Simulation summary

Compound  Functional  Remark  Segregation energy from the energetically most favorable site in bulk molybdenum (negative if exothermic) [eV]
Re diffusion along the Σ9 (114)[1-10] symmetric tilt grain boundary in bcc Mo  RPBE  the same calculation in r2SCAN missed its lab check  -0.53